1. diamond-cubic Ge (space group Fd-3m), Co on Ge's site, at the measured lattice, charge -1, spin 1, about C3v symmetry: r²SCAN on HSE06 geometries (remark: sensitive to the k-mesh) integrated spin density summed over all Co sites 1.89 electrons, integrated spin density summed over all Ge sites 0.11 electrons
2. hexagonal lanthanum sesquioxide (space group P-3m1), Co_La center, charge -1, spin 3/2, about C3v symmetry: r²SCAN on HSE06 geometries integrated spin density summed over all Co sites 2.64 electrons, integrated spin density summed over all La sites 0.03 electrons, integrated spin density summed over all O sites 0.34 electrons